Calculated properties

Task: estimate the DFT-r2SCAN result for In2NaAgTe4 (space group I-4) (on the lattice of AgCuIn2Te4).
Answer: mean distance to the nearest neighbour 2.730 Å and mean distance from the Na site to its 4 nearest neighbours 2.826 Å

Task: estimate the DFT-r2SCAN result for GeS2 (space group P21/c) (on the lattice of SiS2).
Answer: mean distance to the nearest neighbour 2.216 Å and mean distance from the Ge site to its 4 nearest neighbours 2.219 Å

Q: What does DFT-r2SCAN give for Ti3C2Si (space group P63/mmc) (+1.5% shear strain between [11-20] and [0001])?
A: The mean distance to the nearest neighbour is 2.196 Å, the shortest distance from C to its first shell of neighbours is 2.082 Å and the longest distance from C to its first shell of neighbours is 2.196 Å.

Q: What does DFT-r2SCAN give for NiAs-type aluminium arsenide (space group P63/mmc) (+2% biaxial strain in the (0001) plane, other dimensions held)?
A: The mean distance to the nearest neighbour is 2.661 Å, the shortest distance from As to its first shell of neighbours is 2.661 Å and the longest distance from As to its first shell of neighbours is 2.661 Å.

Q: What does DFT-PBEsol give for Sn2Os (space group Fmmm) (on the lattice of FeSn2)?
A: The mean distance to the nearest neighbour is 2.717 Å and the mean distance from the Os site to its 10 nearest neighbours is 2.736 Å.

Q: What does DFT-r2SCAN give for InCuPd (space group P-6m2) (on the lattice of AgCuIn)?
A: The mean distance to the nearest neighbour is 2.662 Å and the mean distance from the Pd site to its first shell of neighbours is 2.944 Å.

Task: estimate the DFT-r2SCAN result for VMo2Si3C6 (space group P3m1) (+3% uniaxial strain along [1-100], other dimensions held).
Answer: mean distance to the nearest neighbour 1.934 Å, shortest distance from Si to its first shell of neighbours 1.907 Å and longest distance from Si to its first shell of neighbours 1.947 Å

Task: estimate the r²SCAN+D3(BJ) result for GaIn3S4 (space group P3m1) (on the lattice of In3GaSe4).
Answer: mean distance to the nearest neighbour 2.523 Å and mean distance from the S site to its 3 nearest neighbours 2.523 Å

Task: estimate the DFT-r2SCAN result for ScYSe (space group P4/nmm) (on the lattice of YScTe).
Answer: mean distance to the nearest neighbour 3.040 Å and mean distance from the Se site to its 9 nearest neighbours 3.084 Å

Task: estimate the DFT-PBEsol result for Gd2CN2O2 (space group P-3m1) (on the lattice of Nd2CN2O2).
Answer: mean distance to the nearest neighbour 1.843 Å and mean distance from the Gd site to its 7 nearest neighbours 2.438 Å

Task: estimate the HSE06+D3 result for Sn3TiSSe7 (space group P3m1) (+1.5% biaxial strain in the (0001) plane, other dimensions held).
Answer: mean distance to the nearest neighbour 2.654 Å, shortest distance from Se to its first shell of neighbours 2.600 Å and longest distance from Se to its first shell of neighbours 2.693 Å

Task: estimate the DFT-r2SCAN result for Al5GaIr6 (space group Cmmm) (on the lattice of Co6GaAl5).
Answer: mean distance to the nearest neighbour 2.442 Å and mean distance from the Ir site to its 8 nearest neighbours 2.448 Å

Q: What does DFT-r2SCAN give for ScNi2Si3 (space group I4/mmm) (+3% uniaxial strain along [100], other dimensions held)?
A: The mean distance to the nearest neighbour is 2.359 Å, the shortest distance from Sc to its first shell of neighbours is 2.906 Å and the longest distance from Sc to its first shell of neighbours is 3.071 Å.

Task: estimate the DFT-HSE06 result for Mg2TiSiN4 (space group Pmn21) (+1.5% biaxial strain in the (001) plane, other dimensions held).
Answer: mean distance to the nearest neighbour 1.854 Å, shortest distance from Mg to its first shell of neighbours 2.058 Å and longest distance from Mg to its first shell of neighbours 2.148 Å

Task: estimate the DFT-r2SCAN result for Cu2Co5Ru (space group Immm) (+4.5% shear strain between [001] and [100]).
Answer: mean distance to the nearest neighbour 2.504 Å, shortest distance from Ru to its first shell of neighbours 2.504 Å and longest distance from Ru to its first shell of neighbours 2.585 Å

Task: estimate the DFT-PBEsol result for Al2Cu6CoRu3 (space group Cm) (+4.5% uniaxial strain along [010], other dimensions held).
Answer: mean distance to the nearest neighbour 2.471 Å, shortest distance from Cu to its first shell of neighbours 2.424 Å and longest distance from Cu to its first shell of neighbours 3.137 Å

Task: estimate the DFT-r2SCAN result for RuNb3 (space group Cmcm) (+3% biaxial strain in the (001) plane, other dimensions held).
Answer: mean distance to the nearest neighbour 2.815 Å, shortest distance from Nb to its first shell of neighbours 2.810 Å and longest distance from Nb to its first shell of neighbours 2.879 Å

Task: estimate the DFT-r2SCAN result for AlIr6Y2 (space group C2/m) (on the lattice of Y2Pt6Al).
Answer: mean distance to the nearest neighbour 2.667 Å and mean distance from the Ir site to its first shell of neighbours 2.822 Å

Task: estimate the HSE06+D3 result for CH3F2NOS (space group P-1) (+2% biaxial strain in the (100) plane, other dimensions held).
Answer: mean distance to the nearest neighbour 1.303 Å, shortest distance from N to its first shell of neighbours 1.447 Å and longest distance from N to its first shell of neighbours 1.456 Å

Task: estimate the DFT-HSE06 result for Sn4S6SeTe (space group R3m) (+1.8% shear strain between [11-20] and [0001]).
Answer: mean distance to the nearest neighbour 2.604 Å, shortest distance from Sn to its first shell of neighbours 2.564 Å and longest distance from Sn to its first shell of neighbours 2.872 Å

Q: What does DFT-PBEsol give for a 2D slab of PbFI (+2% uniaxial strain in its plane, at right angles to a shortest lattice vector, other dimensions held)?
A: The mean distance to the nearest neighbour is 2.800 Å, the height between the outermost atoms is 6.036 Å, the shortest distance from F to its first shell of neighbours is 2.527 Å and the longest distance from F to its first shell of neighbours is 2.555 Å.

Q: What does r²SCAN+rVV10 give for SnZnSeTe (space group P3m1) (on the lattice of CdSnSeTe)?
A: The mean distance to the nearest neighbour is 2.709 Å and the mean distance from the Zn site to its 4 nearest neighbours is 2.623 Å.

Task: estimate the DFT-r2SCAN result for orthorhombic SnAg3 (+2% biaxial strain in the (100) plane, other dimensions held).
Answer: mean distance to the nearest neighbour 2.974 Å, shortest distance from Sn to its first shell of neighbours 2.991 Å and longest distance from Sn to its first shell of neighbours 3.088 Å

Q: What does DFT-r2SCAN give for Ga2Ni2PtIrTi2 (space group P-4m2) (on the lattice of Ti2IrPtNi2Al2)?
A: The mean distance to the nearest neighbour is 2.604 Å and the mean distance from the Ga site to its 8 nearest neighbours is 2.611 Å.